Calculated properties

nitrogen-on-oxygen substitutional defect in InGaZnO4 (amorphous, low density, 5.24 g/cm³), 4-fold O site, pre-defect distances 1.86/1.90 Å to Ga and 2.03/2.27 Å to Zn by HSE06 (relaxed in HSE06) (remark: a learned potential made the glass; not checked against measurements, and a related check on crystals missed; one site in one model; includes a lasting rearrangement of the glass) => donor level (0/+1) below Ec 1.58 eV, transition level (−1/+1) above Ev 1.01 eV, donor level (0/+1) above Ev 0.91 eV